{"formula": "gaseous AlMe3(SMe2)⁺", "case": "doublet, cation of: (dimethyl sulfide)trimethylaluminium", "xc": "ωB97X-D3(BJ)", "max. bond angle C-Al-S [°]": 109}